We ran r2SCAN on Au9La3Pd2 (Immm, #71) and found that its nearest neighbours (Au–Au) is 2.72 Å, its nearest neighbours (Pd–Au) is 2.84 Å, its nearest neighbours (La–Pd) is 3.04 Å and its nearest neighbours (La–Au) is 3.19 Å.
We ran r2SCAN on Au5Zn (Cmmm, #65) and found that its nearest neighbours (Au–Zn) is 2.77 Å and its nearest neighbours (Au–Au) is 2.84 Å.